First-principles data

Calculations on Pt5Pd3Se8 (Pmmm) with hybrid DFT (HSE06) yield a theoretical min. direct gap of 0.74 eV, a bandgap calculated with spin–orbit coupling (SOC) of 0.36 eV, a theoretical density of 9.22 g/cm^3 and an energy relative to competing phases of 5 meV/atom.